Computed values

Formula; Symmetry; System; Functional; Remark; E_vac − E_CBM [eV]
Ga4TeSeS2; -; freestanding sheet; GGA-PBEsol; doubtful; 4.07
potassium scandium selenide KScSe2; R-3m; (11-20) facet, film 5.9 angstroms in thickness; GGA-PBEsol; -; 3.13
InGeO3; P-31m; (10-10) facet, film 13.9 angstroms in thickness; r²SCAN; -; 4.08
lanthanum platinum arsenide LaPtAs; I41md; (110) facet, film 8.9 angstroms in thickness; r²SCAN; -; 3.56
gallium selenide; -; neutral gallium on the selenium site (GaSe) in a sheet, periodic cell with 36 atoms; HSE; doubtful; 4.79
Tl2ZnSiTe4; I-42m; (100) facet, film 16.7 angstroms in thickness; HSE; -; 4.64
BaBF5; Pmn21; (100) facet, film 7.4 angstroms in thickness; GGA-PBEsol; -; 1.59
sodium scandium bromide Na3ScBr6; P-31c; (0001) facet, film 12.9 angstroms in thickness; r²SCAN; -; 3.92
Bi2Sb2STe5; -; neutral Te vacancy (site 3 of 5) in a sheet, 20-atom cell; r²SCAN+D3(BJ); doubtful; 4.44
ordered Mg0.5Zn0.5Te; -; thin film exposing the (110) face, about 11 Å thick, with selenium in place of the outermost tellurium; LDA; -; 4.10
Zr2S3Se; Pmn21; sheet, 4 layers; LDA; doubtful; 5.72
NiGeO3; R-3; (0001) surface, 4.5 Å film; HSE; -; 2.21
lanthanum copper sulfide LaCuS2; P3m1; (11-20) facet, film 12.1 angstroms in thickness; HSE12; -; 2.03
potassium gallium selenide KGaSe2; C2/c; (001) facet, film 21.4 angstroms in thickness; r²SCAN+rVV10; -; 2.65
tin bismuth selenide SnBiSe3; P21/m; (010) facet, film 8.1 angstroms in thickness; r²SCAN; -; 4.08
RbCaCO3F; P-6m2; (11-20) facet, film 10.2 angstroms in thickness; GGA-PBEsol; -; 1.49